Simulation summary

Q: What does DFT-r2SCAN give for CsYHgSe3 (Cmcm, orthorhombic)?
A: The Debye average elastic wave velocity (vm) is 1.80 km s⁻¹, the maximum sound velocity over all directions is 3.66 km s⁻¹, the speed of the slowest acoustic mode in its slowest direction is 1.27 km s⁻¹, the polycrystalline acoustic impedance is 16.3 MRayl and the Cahill's glass limit of the phonon thermal conductivity at 300 K is 0.33 W/m·K.

Q: What does DFT-PBEsol give for TiTa (P4/nmm) (wavelength: 555, thickness: 200)?
A: The yellowness (b*) is 0.0, the CIELAB chroma is 4, the solar-weighted absorptance of a planar surface is 33 %, the luminous transmittance in daylight (200 nm film) is 0.00 %, the width of the photon-energy interval showing hyperbolic behaviour is 0.00 eV and the reflectance difference between polarizations at 555 nm is 0 points.

Q: What does r²SCAN+rVV10 give for SrC4O4 (I4/mcm, tetragonal)?
A: The volumetric mass density is 3.02 g/cm³, the ΔE vs. competing phases is 336 meV atom⁻¹ and the cohesive energy (E_coh) is 6.20 eV/atom.

Q: What does DFT-r2SCAN give for V2SiC (P6_3/mmc, hexagonal)?
A: The calculated bandgap energy is 0.00 eV.

Q: What does Meep, on r²SCAN+rVV10 with the gap of HSE06 give for Ag2HgSnTe2S2 (C2, monoclinic)?
A: The WGP extinction ratio at 365 nm is 15.9 dB and the wire-grid polarizer transmittance at 365 nm is 73 %.

Task: estimate the DFT-r2SCAN result for La5As4S (I4/m, tetragonal).
Answer: volumetric mass density 5.89 g/cm³, ΔE vs. competing phases 0 meV atom⁻¹, cohesive energy (E_coh) 5.40 eV/atom and N(EF) 0.23 per eV per atom

Task: estimate the DFT-r2SCAN result for a (10-13)-oriented LaAgTe2 surface (P3m1, trigonal).
Answer: E_surf 0.32 J/m^2

Task: estimate the DFT-r2SCAN result for Ce2Sb (I4/mmm).
Answer: formation enthalpy -0.99 eV/atom

Task: estimate the r²SCAN with spin-orbit coupling result for beta2-Na2ThF6 (element: Th).
Answer: Vzz(Th) -2.77 10²¹ V/m², EFG asymmetry parameter η at Th 0.00, ²²⁹Th quadrupole coupling constant 208.6 MHz and frequency of ²²⁹Th's highest NQR line 62.6 MHz

Task: estimate the HSEsol result for AgZn2InTe4 (I-4, tetragonal).
Answer: mean atomic volume 30.2 A^3/atom

Q: What does DFT-HSE06 give for PrZnSbO (P4/nmm, tetragonal) (temperature: 300)?
A: The HSE06 BTE lattice thermal conductivity κL in the best-conducting direction at 300 K is 4.20 W/m·K, the average isotopically pure lattice thermal conductivity at 300 K (BTE, HSE06) is 3.44 W/m·K, the fractional four-phonon scattering rate Γ4/Γ_tot of heat-carrying phonons at 300 K from the HSE06 Boltzmann transport equation (BTE) is 10.0 %, the cutoff MFP giving half of the total lattice thermal conductivity at 300 K by the BTE with the HSE06 hybrid functional is 11.6 nm, the κL along a at 300 K (HSE06, BTE) is 4.20 W/m·K and the HSE06 phonon thermal conductivity in the b direction at 300 K from Boltzmann transport theory is 4.20 W/m·K.

Task: estimate the DFT-r2SCAN result for Pd5InP (P4/mmm).
Answer: mean atomic volume 15.5 A^3/atom

Q: What does optB86b-vdW give for LaTh4N5 (I4/m, tetragonal)?
A: The mean atomic volume is 17.3 A^3/atom.

Q: What does DFT-HSE06 give for In2Te2S (Cc, monoclinic)?
A: The calculated min. direct gap is 1.97 eV.

Task: estimate the DFT-HSE06 result for half-Heusler TaFeSb (F-43m, cubic).
Answer: calculated min. direct gap 2.42 eV

Task: estimate the r²SCAN+rVV10 result for 1T-PtS2 (P-3m1, trigonal).
Answer: Fröhlich polaron coupling constant αe of conduction-band electrons 0.050, Eb of the large electron polaron 2.05 meV, electron large-polaron effective mass 0.318 m₀, average LO phonon energy 40 meV and static relative permittivity εs entering the polaron model 16.2

Task: estimate the AMSET without the carriers' screening of phonons (r²SCAN's bands fitted to HSE06's, with spin-orbit coupling) result for CuHg2AlS4 (I-4) (temperature: 600, bands: hse06, carriers: holes, doping: 19).
Answer: p-type carrier mobility at 600 K computed with AMSET 5 cm²/(V s), μh (AMSET, 600 K, second-best axis) 5 cm²/(V s), ratio of POP to total scattering rate for holes in the pristine crystal at T = 600 K 96 %, hole POP scattering rate at 600 K (undoped crystal) 293.1 per ps, AMSET-calculated mobility at 600 K for a hole concentration of 10¹⁹ cm⁻³ 5 cm²/(V s) and AMSET electrical conductivity at 600 K for a hole concentration of 10¹⁹ cm⁻³ 7 S/cm

Q: What does DFT-r2SCAN give for a (001)-oriented Ca4Cu surface (C2/m, monoclinic)?
A: The E_surf is 0.47 J/m^2.

Q: What does DFT-r2SCAN give for Ti3AsN2 (P6_3/mmc, hexagonal)?
A: The mean atomic volume is 11.7 A^3/atom.

Q: What does DFT-r2SCAN give for a (111)-oriented K3VO4 surface (P2_13, cubic) (remark: may be polar)?
A: The E_surf is 0.40 J/m^2.

Q: What does Meep, on r²SCAN give for ZnNi2O4 (I4_1/amd, tetragonal)?
A: The WGP extinction ratio at 248 nm is 24.6 dB and the wire-grid polarizer transmittance at 248 nm is 45 %.

Task: estimate the r²SCAN+U, Reuss's bound at 300 K result for Li4Cr5Ti3O16 (P2/m, monoclinic).
Answer: B_Reuss at 300 K at the r2SCAN+U level 131.8 GPa

Q: What does r²SCAN+rVV10 give for Nd5Mg (R32, rhombohedral)?
A: The compression modulus is 35 GPa.

Task: estimate the DFT-r2SCAN result for pyrochlore Sm2Ti2O7.
Answer: mean atomic volume 12.2 A^3/atom

Q: What does DFT-r2SCAN give for YAlSe3 (Pm, monoclinic)?
A: The magnetic moment per atom is 0.00 μ_B/atom.

Q: What does HSE06, on the structure from r²SCANh give for CaHgO2 (R-3m, rhombohedral)?
A: The HSE06 electronic dielectric constant is 3.66.

Q: What does full matrix elements in PBEsol, on HSE06's bands give for CuGa3P2Se2 (Fmm2, orthorhombic) (carriers: electrons)?
A: The mobility of electrons from a full-matrix-element calculation is 970 cm²/(V s).

Q: What does DFT-r2SCAN give for a (10-14)-oriented La2ZnFeO6 surface (R-3, rhombohedral)?
A: The ionization potential is 5.59 eV.

Task: estimate the r²SCAN+U result for CoP2O6 (C2/c, monoclinic) (remark: without scattering by spins).
Answer: a-axis lattice thermal conductivity κ_lat at 300 K (r2SCAN+U, phonon BTE) 1.36 W/m·K, b-axis κL at 300 K from the phonon BTE with r2SCAN+U 1.86 W/m·K, r²SCAN+U Boltzmann transport lattice thermal conductivity κ_lat along [001] at 300 K 1.45 W/m·K, maximum directional κL at 300 K from the r2SCAN+U phonon Boltzmann transport equation 1.86 W/m·K and average κL at 300 K without isotope scattering (r2SCAN+U, phonon BTE) 1.58 W/m·K

Task: estimate the DFT-r2SCAN result for RhAuBi2 (P-3m1, trigonal).
Answer: magnetic moment per atom 0.00 μ_B/atom

Task: estimate the r²SCAN with independent particles and HSE06's gap, at 589 nm result for scheelite SrWO4 (I4_1/a, tetragonal) (gap: HSE06, wavelength: 589, thickness: 500).
Answer: sub-direct-gap refractive index n(589 nm) 1.94 and birefringence at 589 nm (if below the direct band gap) 0.032

Q: What does G₀W₀@r²SCAN give for MnP-type IrSi (Pnma)?
A: The excited-electron lifetime at 2 eV from one-shot GW is 8.9 fs, the electron inelastic mean free path λ at 2 eV in the G0W0 approximation is 4.9 nm, the electron inelastic mean free path λ at 5 eV in the G0W0 approximation is 2.3 nm, the hot-hole lifetime at 2 eV (G0W0) is 4.4 fs and the hole λ_inel (2 eV, G₀W₀) is 1.3 nm.